First-principles data

HSE06@PBE gives the (11-20) surface of LiAlS2 in R3m (9.5 Å film) an electron affinity of 3.48 eV.

DFT-PBEsol predicts that the (111) surface plane of Gd-Pt compound GdPt3 in Pm-3m, cubic (slab thickness = 11.8 Å) has a work function of 4.32 eV.

DFT (LDA) gives ordered Si0.125Ge0.875 in Cm, monoclinic (remark: doubtful: it includes the strain energy of another functional's geometry) an energy of mixing from Si and Ge in the P63/mmc structure of 6.666 meV/atom.

DFT (LDA) gives the neutral O vacancy (V_O) (next to 2 Ge and 1 Si) in ordered Si0.5Ge0.5O2 in Cmmm, orthorhombic (24-atom simulation cell, with respect to the elemental phases) (remark: doubtful: it includes the strain energy of another functional's geometry) a formation energy of 5.35 eV.